compound  space group  functional  remark  calculated bandgap [eV]
ZrTi2NbN4  P4/mmm  LDA (VWN)  -  0.00
cesium calcium hydride (Cs2CaH4)  I4/mmm, tetragonal  HSE06  -  4.09
Cd4S3Te  Amm2  LDA  doubtful: the gap is so narrow that the bands may be crossed or inverted  0.09
Sr2AuP  R-3m  GGA-PBEsol  -  0.32